- In-doped tetragonal (P42/nmc) ZrO₂ with In on 6.25% of cation sites and compensating vacancies on 1.56% of O sites, ε_xx = ε_yy = -2% referred to the polar phase's (001) plane, this phase's own lowest-energy orientation, one SQS realization, Zr₃₀In₂O₆₃: r²SCAN+rVV10 average Born effective charge of In 3.64 e, average Born effective charge of Zr 5.44 e, average Born effective charge of O -2.71 e